dissociative electron attachment to gas-phase CBr₃I yielding CBr₂I⁻ + Br
functional: PBE0-D3(BJ)//ωB97X-D3(BJ)
remark: not checked against measurements
thermochemical threshold energy at 0 K: -0.08 eV